1. the reaction RuCp2* + H* → Ru(Cp)* + CpH* on Ru(10-15): r2SCAN+rVV10//rev-vdW-DF2 (remark: the same calculation in rev-vdW-DF2 missed its lab check; only an estimate, as no saddle converged) activation energy Ea (reference: reactants adsorbed separately) 1.52 eV
2. cyclo[CCHCHCH(O)CHCH](ads) + O(ads) → cyclo[CCCHCH(O)CHCH](ads) + OH(ads) on Mo(110): rev-vdW-DF2 (remark: this method missed its lab check) activation energy Ea (reference: reactants adsorbed separately) 1.41 eV